SrCuPuO₅ in No. 15 was studied in r2SCAN+U, where its number of electrons in occupied 3d states per Cu atom equals 9.2, its barycentre of the filled part of the Cu 3d band referenced to the valence band edge Ev equals -2.15 eV, its number of electrons in occupied 6d states per Pu atom equals 1.6, its barycentre of the filled part of the Pu 6d band referenced to the valence band edge Ev equals -4.03 eV, its number of electrons in occupied 5f states per Pu atom equals 4.7 and its barycentre of the filled part of the Pu 5f band referenced to the valence band edge Ev equals -2.16 eV. La₃Ge₄Si₂ in No. 12 was studied in r2SCAN, where its E_form equals -0.68 eV/atom.